Calculated properties

hexagonal BaGa<sub>12</sub>O<sub>19</sub> in No. 186 was studied in r2SCAN meta-GGA, where its cell volume per atom equals 10 Å³/atom.
monoclinic ordered GdGa<sub>0.5</sub>Al<sub>0.5</sub>O<sub>3</sub> in No. 14 was studied in HSE06 hybrid DFT, where its cell volume per atom equals 11 Å³/atom.